* product complex of the gas-phase protolysis Ir(CH2CHCHCH2)Cp + N2H4 → Ir(CH2CHCHCH2)(NH2NH) + CpH, 2S+1 = 1: ωB97X-D3(BJ) Ir-C distance (bond that the reaction breaks) 2.18 Å, Ir-C Mayer bond order (bond that the reaction breaks) 1.22, H-N distance (bond that the reaction breaks) 2.39 Å, H-N Mayer bond order (bond that the reaction breaks) 0.00, Ir-N distance (bond that the reaction forms) 2.06 Å, Ir-N Mayer bond order (bond that the reaction forms) 1.19